Computed values

When Pca2₁ Hf₀.₅Zr₀.₅O₂ with 3.12% Ca on cation sites, compensated by vacancies on 1.56% of O sites (coherent with the (111) plane of the polar phase at +1% biaxial strain, in its own most stable orientation, one SQS supercell (Zr₁₆Hf₁₅CaO₆₃)) is calculated with r2SCAN (remark: not checked against measurements), the shortest edge of the pseudocubic cell is 5.079 Å, the middle edge of the pseudocubic cell is 5.113 Å and the longest edge of the pseudocubic cell is 5.290 Å.

We ran ωB97M-V//ωB97X-D3(BJ) on the gas-phase dissociation BH2(SiMe3)⁺ (rearranged) → BH(SiMe3)⁺ + H (remark: not checked against measurements) and found that its dissociation energy at 0 K is 2.83 eV.

When an adlayer of TiCp on Si-terminated C49-TiSi2(021) (axes a < c < b) (lateral cell area: 1.36 nm²) is calculated with rev-vdW-DF2 (remark: at best metastable in rev-vdW-DF2; a forced packing, past saturation), the work function (5.2 per nm²) is 3.56 eV and the mean Bader charge per adsorbate (5.2 per nm²) is 0.47 e.

When gaseous AsH(SiH3) (name: hydrido(silyl)arsenic) is calculated with binary-encounter-Bethe (BEB) theory on Hartree-Fock orbitals with an ωB97M-V threshold (remark: not checked against measurements), the total electron-impact ionization cross section at 10 eV is 0.148 Å², the total electron-impact ionization cross section at 12 eV is 0.781 Å², the total electron-impact ionization cross section at 15 eV is 2.24 Å², the total electron-impact ionization cross section at 20 eV is 4.57 Å², the total electron-impact ionization cross section at 30 eV is 7.43 Å² and the total electron-impact ionization cross section at 50 eV is 9.01 Å².

When the reaction SiMe3(NHSiMe3) → SiMe3* + NHSiMe3* (SiMe3(NHSiMe3) = hexamethyldisilazane) on amorphous HfO₂ with 6.7 OH/nm² (10 Pa gas pressure, 1.19 nm² cell) is calculated with transition-state theory on ωB97M-V//r²SCAN+rVV10 (remark: r2SCAN+rVV10 missed its lab check on sticking probabilities; one patch of a glass that a learned potential made; with estimated vibrations), the log10 of the rate constant of the reaction from the adsorbed state in s⁻¹ (250 °C) is 0.4.

We ran r²SCAN-D4//PBE0-D3(BJ) on gaseous NbCl5 (10 Pa in 100 Pa of N2) (remark: not checked against measurements) and found that its log10 of the equilibrium fraction of formula units that are monomers (100 °C) is 0.0, its log10 of the equilibrium fraction of formula units that are monomers (200 °C) is 0.0, its log10 of the equilibrium fraction of formula units that are monomers (300 °C) is 0.0 and its log10 of the equilibrium fraction of formula units that are monomers (400 °C) is 0.0.

When the gas-phase reaction GeMe3(NHEt) → GeMe3 + NHEt is calculated with a collision-limit estimate on r²SCAN-D4//PBE0-D3(BJ) (remark: not checked against measurements), the log10 of an upper bound on the high-pressure rate constant in s⁻¹ (200 °C) is -15.6, the log10 of an upper bound on the high-pressure rate constant in s⁻¹ (300 °C) is -9.5 and the log10 of an upper bound on the high-pressure rate constant in s⁻¹ (400 °C) is -5.2.

We ran ωB97M-V/SMD//B3LYP-D4 with no outer waters on the aqueous conversion of [Pb(H3SiO4)(H2O)3]⁺ (distorted seesaw, singlet, ligand bound by 1 O, protonated at O ×3) to [Pb(H3SiO4)(H2O)4]⁺ (square pyramidal, singlet, ligand bound by 1 O, protonated at O ×3) (balanced by liquid water; ligand, in any protonation state: silicate) (remark: not checked against measurements) and found that its standard Gibbs energy change at 25 °C is 9.2 kJ/mol.

When CN adlayer/TiSi(210) (Si-terminated, b < c < a) (lateral cell area: 0.97 nm²) is calculated with r²SCAN+rVV10//rev-vdW-DF2 (remark: not checked against measurements; at best metastable in rev-vdW-DF2; a forced packing, past saturation), the mean formation energy per adsorbate (13.3 per nm², against CH4(g), NH3(g) and H2(g)) is 3.69 eV.

When the gas-phase dissociative electron attachment e⁻ + IrH(chd) → Ir(chd) + H⁻ (chd: 1,3-cyclohexadiene) is calculated with PBE0-D3(BJ)//ωB97X-D3(BJ) (remark: not checked against measurements), the thermochemical threshold energy at 0 K is 3.12 eV.

We ran HSE06 on Re_Ti in anatase TiO₂ (space group I4₁/amd, tetragonal) (atoms exchanged with reservoirs of the pure elements) (remark: a hybrid suits this metal reservoir poorly; not checked against measurements) and found that its formation energy with Fermi level in mid gap is 3.38 eV, its most stable charge with Fermi level in mid gap is 3 e, its formation energy with Fermi level at valence band top (charge +3) is -2.15 eV, its formation energy with Fermi level at valence band top (charge +2) is 0.21 eV, its formation energy with Fermi level at valence band top (charge +1) is 2.99 eV and its formation energy with Fermi level at valence band top (charge 0) is 6.11 eV.

When an undercoordinated C atom with three Si neighbours near the interface of 4H-SiC/SiO₂ on the polar faces of the 4H-SiC (0.8 Å into the 4H-SiC from interface 2, the C face, (000-1), of 4H-SiC against SiO2, total charge 0, reaction: C-H → bare C + H in a nearby bond) is calculated with HISS (remark: one path at one site in one model; the same calculation in HSE06 missed its lab check), the forward barrier is 3.90 eV, the reverse barrier is 0.27 eV and the reaction energy (final less initial state) is 3.63 eV.

When the etch step (*Si)3SiCl + MeOH(g) → (*Si)3Si(OCH3) + HCl(g) (MeOH replacing Cl) on Si(111) surface with each topmost Si atom bonded to one Cl atom (1.15 nm² slab model) is calculated with transition-state theory on RPBE//r²SCAN+rVV10 (remark: r2SCAN+rVV10 missed its lab check on barriers), the log10 of the rate of crossing the barrier in s⁻¹ (from the gas at 1 Torr, per free site, 25 °C) is -44.2, the log10 of the rate of crossing the barrier in s⁻¹ (from the gas at 1 Torr, per free site, 250 °C) is -24.9 and the log10 of the rate of crossing the barrier in s⁻¹ (from the gas at 1 Torr, per free site, 600 °C) is -14.6.

When an O atom (in AlClHO; bonded to H and Al, and to Zn of the surface) of the adsorbed product of the step O-AlCl2* + H2O → O-AlCl(OH)* + HCl (earlier: AlCl3 monomer binds at O-H and loses Cl as HCl) on amorphous InGaZnO₄ with 6.9 OH groups/nm² (surface coverage 0.86 nm⁻²) is calculated with r²SCAN ΔSCF on r²SCAN+rVV10 geometries (remark: its lab check passed, but had no case like this; one small patch, and a learned potential made the glass; the surface is metastable, as it has a lower form; the product may have lower forms), the core-level O 1s binding energy (from the vacuum level of the adsorbate-free surface, calibrated to one measured line) is 536.67 eV, the core-level O 1s binding-energy shift (relative to the substrate's own line) is 2.13 eV, the initial-state part of the O 1s shift (relative to the substrate's own line) is 0.48 eV and the final-state (screening) part of the O 1s shift (relative to the substrate's own line) is 1.65 eV.

When a regular Hf-O bond near the interface of monoclinic HfO2(001) on amorphous SiO2 (0.3 Å into the monoclinic HfO2 from interface 1, total charge 0, reaction: Hf-O + H2 → Hf-H + H-O) is calculated with HISS (remark: one path at one site in one model; not checked against measurements), the energy of the initial state relative to the neutral site alone and H2 in the gas is 0.05 eV, the energy of the transition state relative to the neutral site alone and H2 in the gas is 1.83 eV and the energy of the final state relative to the neutral site alone and H2 in the gas is 1.16 eV.

We ran ωB97M-V without VV10//ωB97X-D3(BJ) on gaseous ZrPhCl3 (name: trichloro(phenyl)zirconium) and found that its dipole moment is 2.48 D.

We ran transition-state theory on optB88-vdW//r²SCAN+rVV10 on the reaction MoCl5 → MoCl4* + Cl* at a full inhibitor layer of pivalic acid (bound by tBuCOOH → C5H9O* + O* + ½ H2; 2.6 per nm²), less one molecule per cell, on bare Mo(110) surface (10 Pa gas pressure, 1.54 nm² cell) (remark: not checked against measurements; an upper limit; with estimated vibrations) and found that its log10 of the reaction probability per collision (400 °C) is 0.0.

When the gas-phase reaction WF6 + Si(NH2)(OSiH3)3 → W(NHSi(OSiH3)3)F5 + HF (second reactant: a molecular model of an amino group on oxide; surface modeled: silicon oxynitride) is calculated with PW6B95-D3(BJ)//ωB97X-D3(BJ) (remark: not checked against measurements), the activation enthalpy at 298 K (from separated reactants, singlet path) is 83.1 kJ/mol.

When the reactant complex of the gas-phase protolysis TiCl4 + CH3OH → Ti(CH3O)Cl3 + HCl (singlet) is calculated with ωB97X-D3(BJ), the entropy at 298 K and 1 bar relative to the separated reactants is -142.0 J/(mol K) and the total Hirshfeld charge on the first reactant's atoms is -0.21 e.

When the reaction Al(C2H5)2(Cp)* → Al(C2H5)(Cp)* + C2H5* on Al-terminated γ-TiAl(110) is calculated with harmonic transition-state theory on optB88-vdW//rev-vdW-DF2 (remark: the same calculation in rev-vdW-DF2 missed its lab check on barriers; no saddle was found on the path), the log10 of the backward rate constant in s⁻¹ (300 °C, per site at unit coverages) is 10.2 and the log10 of the reaction probability per collision from the gas (300 °C) is 0.0.

When the (Vac_N–Vac_B) defect complex in h-BN (at the measured lattice, charge -1, spin 1/2, about C2v symmetry, nucleus: N with 2 B at 1.39 to 1.40 Å, with the most spin, mean of 2 alike) is calculated with HSE06, the isotropic ¹⁴N hyperfine coupling a is 111 MHz, the axial ¹⁴N hyperfine coupling b (A∥ = a + 2b) is 22.1 MHz, the net spin on the atom (in its Voronoi cell) is 0.447 electrons, the net s spin on the atom (in its PAW sphere) is 0.043 electrons and the net p spin on the atom (in its PAW sphere) is 0.316 electrons.

When the product complex of the gas-phase ligand exchange Pt(MeCp)(CH3)3 + AlH3 → PtH(CH3)3 + AlH2(MeCp) (multiplicity: singlet) is calculated with PBE0-D3(BJ)//ωB97X-D3(BJ) (remark: not checked against measurements), the enthalpy at 298 K relative to the separated reactants is -148.9 kJ/mol.

When an O atom (bonded to 4 In; 2.70 Å from the defect) at an O vacancy holding one H (charge +1; as H on metal; the missing O was bonded to 3 In and 1 Zn; nearest metals In at 1.9 Å, In at 2.5 Å, Zn at 2.6 Å, In at 2.7 Å and In at 3.3 Å) in amorphous indium gallium zinc oxide with an atomic ratio of In:Ga:Zn = 2:1:1 is calculated with LAK on r²SCAN geometries (remark: such values missed their lab check; a learned potential made the glass; includes a lasting rearrangement of the glass), the quadrupole coupling C_Q of ¹⁷O is -1.88 MHz.

We ran ωB97X-D3(BJ) on the transition state of the gas-phase ligand metathesis of CuCl with AlH(CH₃)₂ yielding CuH and Al(CH₃)₂Cl (step 1 of 2 along the singlet reaction coordinate) and found that its Al-Cl distance (bond that the reaction forms) is 2.33 Å and its Al-Cl Mayer bond order (bond that the reaction forms) is 0.58.

We ran ωB97M(2)//PBE0-D3(BJ) on the gas-phase reaction Hdmap → CH3N(CH3)CH2CHCH2 + H2O (Hdmap: 1-dimethylamino-2-propanol) (remark: not checked against measurements) and found that its reaction enthalpy at 298 K is 68.2 kJ/mol.

We ran RPBE ΔSCF on r²SCAN+rVV10 geometries on a Mo atom (bonded to 2 O and 2 Cl, and to 2 Cu of the surface) of intact adsorbed MoO2Cl2 on pristine Cu(111) (surface coverage 1.14 nm⁻²) (remark: its lab check passed, but had no case like this; partly dissociated, with a bond stretched by over 18%; its calibration, in a metal, may not carry over; at best metastable, as a reacted form is lower; less sure for a transition metal in a compound) and found that its core-level Mo 3d5/2 binding energy (from the Fermi level, calibrated to one measured line) is 229.39 eV.

When splitting of chemisorbed CH₃N(CH₃)CHCH(CH₃)O into adsorbed CH₃N(CH₂)CHCH(CH₃)O and a hydrogen adatom on Si-terminated NiSi₂(111) is calculated with RPBE//rev-vdW-DF2 (remark: not checked against measurements), the reaction energy (each species adsorbed separately) is -0.11 eV.

When an In atom (with a share of the trapped electrons; neighbours O at 2.18, 2.19, 2.31 and 2.32 Å; nearest metal In at 2.89 Å; 3.76 Å from the defect) at interstitial H (charge -1; as a hydroxyl; nearest metals Ga at 2.3 Å, Zn at 2.4 Å, Zn at 2.5 Å, Zn at 2.5 Å and In at 3.1 Å) in amorphous In-Ga-Zn oxide (In:Ga:Zn = 1:1:2) is calculated with r2SCAN (remark: a learned potential made the glass; it may ionize in a larger cell; metals trap two of the electrons, and in HSE06 such forms are almost never as stable as charge +1), the gain of s electrons in the atom's sphere (relative to the same atom without the defect) is 0.19.

We ran r²SCAN+rVV10//rev-vdW-DF2 on SiH₄* dissociation to SiH₃* and H* on the Co/Si-terminated CoSi(100) surface at a preadsorbed Co coverage of 20.5 nm⁻² (lateral cell area: 1.17 nm²) (remark: not checked against measurements; the energy of spin polarization is rev-vdW-DF2's; it may split as it lands; an adsorbed state may be short-lived; the slab's lower magnetic state isn't used) and found that its reaction energy (each species adsorbed separately) is -1.27 eV.

We ran LDA on r²SCAN+rVV10 geometries on a tetragonal P4mm PbTiO₃(001) ferroelectric capacitor with Pt(001) electrodes under short-circuit boundary conditions (17 cation planes thick, ending in TiO2, fcc Pt strained to fit the film, abrupt single-domain model, with Sn in place of all the outermost cations at its top interface, polarized toward the top interface) (remark: the same calculation in HSE06 missed its lab check; carriers spilled into the film in r2SCAN+rVV10, so barriers and fields reflect a pinned band edge, not the interface) and found that its electron barrier (interface that the polarization points away from) is 0.96 eV, its electron barrier (interface that the polarization points toward) is 2.08 eV, its hole barrier (interface that the polarization points away from) is 0.73 eV and its hole barrier (interface that the polarization points toward) is -0.39 eV.

We ran r²SCAN+rVV10 on one Kr atom in PSG with a cation fraction P/(P + Si) of 1/9 (model Si₃₂P₄O₇₄) (static, min.-energy site, 1 cell, d(center–nearest atom) = 2.78 Å in pristine glass, min. contact d(Kr···O) = 2.93 Å) (remark: the glass is a bond-switching model) and found that its Bader charge of Kr is 0.02 e, its largest displacement of an atom of the glass is 0.24 Å and its strain energy of the glass is 0.10 eV.

When thermal ALD of NiAl on Al/Ni-terminated NiAl(110) from NiCp(NO), then AlCl3, then H2 (doses: 10 Pa for 2 s then 100 Pa for 10 s then 100 Pa for 10 s, with 5 s purges) is calculated with a mean-field microkinetic model on RPBE//rev-vdW-DF2 (worse than guessing on published processes) (remark: this model missed its lab check; the model has no sink for the precursor's carbon, so any that stays limits growth; saturation is unsure, as dense layers rebuild the surface; no growth of NiAl; that may be false, as this functional puts deposition too far uphill), the net Al growth per cycle (100 °C) is 0.00 atoms/nm², the net Ni growth per cycle (100 °C) is 0.00 atoms/nm², the net Al growth per cycle (200 °C) is 0.00 atoms/nm² and the net Ni growth per cycle (200 °C) is 0.00 atoms/nm².